[WC] MoReS₂Se₂, ultrathin sheet: DOS within ~0.2 eV of E_F = 0.472 states/eV per atom